Computed values

- CV<sub>2</sub> [No. 164], point defect Se<sub>C</sub>, 1/9 substitution: r2SCAN+SOC energy of substitution 3.77 eV
- CaCu<sub>2</sub>O<sub>3</sub> [No. 59], point defect Bi<sub>Cu</sub>, 1/16 substitution: SOGGA (remark: doubtful: it includes the strain energy of another functional's geometry) energy of substitution -0.05 eV
- SrCu2SiS4 [I-42m], Sb substituting for Si, 1 in 4: PET-MAD-S 1.6 (machine-learned potential) energy of substitution 3.25 eV
- Pd<sub>9</sub>Al<sub>2</sub>Bi [No. 123], point defect Cd<sub>Bi</sub>, 1/4 substitution: HSE energy of substitution -0.47 eV
- NbSnS<sub>3</sub>Se [No. 156], point defect Sb<sub>Sn</sub> (next to 6 S), 1/6 substitution: rVV10 energy of substitution 1.00 eV
- ZrMoS<sub>4</sub> [No. 164], point defect N<sub>S</sub> (site 4 of 4), 1/32 substitution: r²SCAN (remark: doubtful: it includes the strain energy of another functional's geometry) energy of substitution 2.24 eV
- chalcopyrite AgAlTe<sub>2</sub>, point defect Hg<sub>Al</sub>, 1/8 substitution: mBEEF (remark: doubtful: it includes the strain energy of another functional's geometry) energy of substitution 1.55 eV
- Ra<sub>2</sub>ScPtO<sub>6</sub> [No. 225], point defect S<sub>O</sub>, 1/24 substitution: r²SCAN energy of substitution 3.19 eV
- AgGaTe2 [P-4m2], Pb substituting for Ag, 1 in 8: HSE energy of substitution 1.23 eV
- Ti<sub>2</sub>C [No. 141], point defect Fe<sub>Ti</sub>, 1/16 substitution: HSE (remark: doubtful: it includes the strain energy of another functional's geometry) energy of substitution 2.41 eV
- Ag1 Cs2 Nb1 Se4 [No. 70], Ti-for-Nb substitution (Ti(Nb)), 1 in every 4 substituted: r²SCAN energy of substitution 0.19 eV
- B11 TiAg, point defect In<sub>Ag</sub>, 1/16 substitution: r2SCAN+rVV10 energy of substitution -0.27 eV